DFT results

cobalt Σ11(113) boundary hosting boron in interstitial void no. 1 by LDA (SIESTA, relaxed, basis: double-ζ polarised, mesh ang: 32, transmission mesh ang: 130) => specific resistance 0.467 fΩ m²
a-Pt₀.₅₀Si₀.₅₀/Si (contact sample 2, dopant: P_Si, plane 3, site 1, NN: 4 Si) by HSE06 + spin-orbit coupling => segregation energy from the bulk -1.13 eV, shift of the electron barrier -0.669 eV